In2GaSb3 (space group Cm) by MACE-MPA-0 (machine-learned potential) → Hill shear modulus 20.76 GPa, VRH-averaged elastic modulus E 53.61 GPa, Poisson's ratio ν<sub>H</sub> in the Hill approximation 0.291, estimated Vickers hardness (empirical correlation) 3.134 GPa, polycrystalline longitudinal sound velocity 3.601 km/s, transverse sound velocity v<sub>t</sub> of the polycrystalline aggregate 1.954 km/s
monoclinic HfNb<sub>3</sub>Si<sub>4</sub> (space group Pm, #6) by PET-OMat-S (machine-learned potential) → Hill shear modulus 103.2 GPa, VRH-averaged elastic modulus E 259.3 GPa